{"formula": "Sn3TeSe2", "sg": "P3m1", "xc": "r2SCAN+rVV10", "mean atomic volume [Å^3/atom]": 29}
{"formula": "Cu2Pt4SiB2S10", "sg": "P2221", "xc": "r2SCAN meta-GGA", "mean atomic volume [Å^3/atom]": 17}